## trigonal SnGe in P3m1, P replacing Ge (PGe) (site 1 of 3), substitution level 1/12
DFT (PBE) results
remark: doubtful: it includes the strain energy of another functional's geometry
ΔE_sub: 0.21 eV

## trigonal PtCs2C2 in P-3m1, Au replacing Pt (AuPt), substitution level 1/6
DFT (PBEsol) results
ΔE_sub: 1.01 eV

## tetragonal Nb2SrBaO6 in I4/mmm, N replacing O (NO), substitution level 1/18
LAK results
remark: doubtful: it includes the strain energy of another functional's geometry
ΔE_sub: 2.43 eV

## orthorhombic SnSi3O8 in Immm, Ga replacing Si (GaSi) (6-fold site), substitution level 1/12
DFT (PBEsol) results
remark: doubtful: it includes the strain energy of another functional's geometry
ΔE_sub: 3.94 eV

## trigonal Ga3InSe4 in P3m1, Pb replacing Ga (PbGa) (site 3 of 3), substitution level 1/12
DFT (PBEsol) results
remark: doubtful: it includes the strain energy of another functional's geometry
ΔE_sub: 1.57 eV

## orthorhombic NbTa3O10 in Amm2, N replacing O (NO) (site 3 of 6), substitution level 1/20
SevenNet-0 (machine-learned potential) results
ΔE_sub: 4.92 eV

## gamma-GaSe, Cl replacing Se (ClSe) (site 1 of 2), (0001)-oriented, in-plane biaxial strain of -1%, 1 of 14 sites doped
PET-OMat-S+D3(BJ) (machine-learned potential) results
ΔE_sub: -0.20 eV

## triclinic Al5GaP4Sb2 in P1, Ge replacing Sb (GeSb) (next to 4 Al), substitution level 1/4
PBEsol+D3 results
remark: doubtful: it includes the strain energy of another functional's geometry
ΔE_sub: 0.33 eV

## cubic SnCu4Mg in F-43m, Ga replacing Sn (GaSn), substitution level 1/4
DFT (PBE) results
ΔE_sub: 0.20 eV

## monoclinic Na3BP2 in P21/c, Ge replacing P (GeP) (site 2 of 2), substitution level 1/8
vdW-DF-cx results
ΔE_sub: 1.93 eV

## In2Ga2SSe3 in P3m1, Hg substituting for Ga (next to 1 Ga and 3 Se), 1 in 8
PBE+D3(BJ) results
ΔE_sub: 1.38 eV

## Ca3Ag3P2Bi in P3, Ge substituting for P (next to 3 Ag and 6 Ca), 1 in 6
DFT (PBE) results
ΔE_sub: 1.19 eV